{"compound": "ZrSnO4", "space_group": "C2/c", "system": "holes", "method": "r2SCAN with spin–orbit coupling", "(PF/τ)_max (300 K) [×10¹⁰ W/(m K² s)]": 11, "(PF/τ)_max (600 K) [×10¹⁰ W/(m K² s)]": 32, "(PF/τ)_max (900 K) [×10¹⁰ W/(m K² s)]": 42}
{"compound": "zincblende BN", "system": "electron carriers", "method": "r2SCAN with spin–orbit coupling", "(PF/τ)_max (300 K) [×10¹⁰ W/(m K² s)]": 9.2, "(PF/τ)_max (600 K) [×10¹⁰ W/(m K² s)]": 25, "(PF/τ)_max (900 K) [×10¹⁰ W/(m K² s)]": 46}
{"compound": "Bi₂GeSe₄", "space_group": "No. 160", "system": "hole transport", "method": "r2SCAN with spin–orbit coupling", "remark": "The undoped crystal's own electrons and holes change the coefficient by 10 μV/K or more up to 10¹⁹ per cm³ at 300 K, up to 10²⁰ at 600 K and up to 10²⁰ at 900 K, and the second set's often at heavier doping and lower temperature too. Those values, of which some even have their sign reversed, hang on the overlap, and on giving electrons and holes the same relaxation time. r2SCAN can close a real gap. HSE06 gives these bands a gap of 0.03 eV", "(PF/τ)_max (300 K) [×10¹⁰ W/(m K² s)]": 6.6, "(PF/τ)_max (600 K) [×10¹⁰ W/(m K² s)]": 12, "(PF/τ)_max (900 K) [×10¹⁰ W/(m K² s)]": 14}
{"compound": "BeSnN₂", "space_group": "No. 33", "system": "hole transport", "method": "HSE06 with spin–orbit coupling", "maximum power factor divided by relaxation time at 300 K with a Seebeck coefficient magnitude of at least 100 μV/K [×10¹⁰ W/(m K² s)]": 7.0}
{"compound": "HfPtSi", "space_group": "Pnma", "system": "electrons", "method": "HSE06 with spin–orbit coupling", "(PF/τ)_max (300 K) [×10¹⁰ W/(m K² s)]": 4.4, "(PF/τ)_max (600 K) [×10¹⁰ W/(m K² s)]": 13, "(PF/τ)_max (900 K) [×10¹⁰ W/(m K² s)]": 21}
{"compound": "In₆S₇", "space_group": "No. 11", "system": "hole transport", "method": "HSE06 with spin–orbit coupling", "(PF/τ)_max (300 K) [×10¹⁰ W/(m K² s)]": 2.9, "(PF/τ)_max (600 K) [×10¹⁰ W/(m K² s)]": 7.0, "(PF/τ)_max (900 K) [×10¹⁰ W/(m K² s)]": 10}
{"compound": "Zn₂Sn₂As₃P", "space_group": "No. 5", "system": "hole transport", "method": "r2SCAN with spin–orbit coupling", "remark": "The undoped crystal's own electrons and holes change the coefficient by 10 μV/K or more up to 10¹⁸ per cm³ at 600 K and up to 10¹⁹ at 900 K, and the second set's often at heavier doping and lower temperature too. Those values hang on the gap, and on giving electrons and holes the same relaxation time. r2SCAN usually makes a gap too narrow. HSE06 gives these bands a gap of 0.95 eV", "(PF/τ)_max (300 K) [×10¹⁰ W/(m K² s)]": 9.3, "(PF/τ)_max (600 K) [×10¹⁰ W/(m K² s)]": 33, "(PF/τ)_max (900 K) [×10¹⁰ W/(m K² s)]": 63}
{"compound": "Bi2WO6", "space_group": "C2/m", "system": "electrons", "method": "r2SCAN with spin–orbit coupling", "(PF/τ)_max (300 K) [×10¹⁰ W/(m K² s)]": 12, "(PF/τ)_max (600 K) [×10¹⁰ W/(m K² s)]": 19, "(PF/τ)_max (900 K) [×10¹⁰ W/(m K² s)]": 28}
{"compound": "Ba4HfTi3O12", "space_group": "I4mm", "system": "holes", "method": "HSE06 with spin–orbit coupling", "(PF/τ)_max (300 K) [×10¹⁰ W/(m K² s)]": 13, "(PF/τ)_max (600 K) [×10¹⁰ W/(m K² s)]": 34, "(PF/τ)_max (900 K) [×10¹⁰ W/(m K² s)]": 52}
{"compound": "BiS₂", "space_group": "No. 12", "system": "hole transport", "method": "r2SCAN with spin–orbit coupling", "remark": "The undoped crystal's own electrons and holes change the coefficient by 10 μV/K or more up to 10¹⁸ per cm³ at 900 K, and the second set's often at heavier doping and lower temperature too. Those values hang on the gap, and on giving electrons and holes the same relaxation time. r2SCAN usually makes a gap too narrow. HSE06 gives these bands a gap of 1.23 eV", "(PF/τ)_max (300 K) [×10¹⁰ W/(m K² s)]": 22, "(PF/τ)_max (600 K) [×10¹⁰ W/(m K² s)]": 46, "(PF/τ)_max (900 K) [×10¹⁰ W/(m K² s)]": 62}
{"compound": "ScPtBi", "space_group": "No. 216", "system": "electron carriers", "method": "r2SCAN with spin–orbit coupling", "remark": "The undoped crystal's own electrons and holes change the coefficient by 10 μV/K or more up to 10¹⁹ per cm³ at 300 K, up to 10²⁰ at 600 K and up to 10²⁰ at 900 K, and the second set's often at heavier doping and lower temperature too. Those values hang on the gap, and on giving electrons and holes the same relaxation time. HSE06 gives these bands no gap", "(PF/τ)_max (300 K) [×10¹⁰ W/(m K² s)]": 9.8, "(PF/τ)_max (600 K) [×10¹⁰ W/(m K² s)]": 35, "(PF/τ)_max (900 K) [×10¹⁰ W/(m K² s)]": 65}
{"compound": "MgAl₂GeN₄", "space_group": "No. 121", "system": "electron carriers", "method": "r2SCAN with spin–orbit coupling", "(PF/τ)_max (300 K) [×10¹⁰ W/(m K² s)]": 8.3, "(PF/τ)_max (600 K) [×10¹⁰ W/(m K² s)]": 27, "(PF/τ)_max (900 K) [×10¹⁰ W/(m K² s)]": 51}